First-principles data

Crystal  System  Method  Remark  Result
fully CH₃-functionalized Si(111), one CH₃ per top-layer atom  F atom (bonded to Si of the surface) of reacted F2 (split into CH3F (with CH3 from the slab, with no bond to the surface) and F (on Si)), adsorbed at a surface density of 0.87 × 10¹⁴ per cm²  r2SCAN ΔSCF on r2SCAN+rVV10 geometries  other products may be lower  E_B(F 1s) (adsorbate-free surface E_vac = 0, calibrated to one experimental line) 689.48 eV
CH₂CCH₂ adsorbed on Si-terminated IrSi(011) (axes b < a < c) precovered with 16.5 Si per nm²  in-plane cell area 1.57 nm²  optB88-vdW//rev-vdW-DF2  the same calculation in rev-vdW-DF2 missed its lab check on clean surfaces; the surface itself rearranges  adsorption energy, with more negative values meaning stronger binding -2.64 eV; adsorption energy difference from the bare surface (positive if weaker) -0.95 eV